formula, system, functional, remark, ¹⁷O quadrupolar coupling constant C_Q [MHz], ηQ
amorphous InGaZnO4 of low density (5.24 g/cm³), "O atom (bonded to 2 In and 1 Zn; 3.14 Å from the defect) at interstitial H (charge -1; as H on metal; nearest metals Zn at 1.6 Å, Zn at 1.7 Å, Ga at 2.7 Å, Zn at 3.1 Å and In at 3.1 Å)", r2SCAN meta-GGA, such values missed their lab check; a learned potential made the glass; usually not the lowest form at this charge, 4.42, 0.68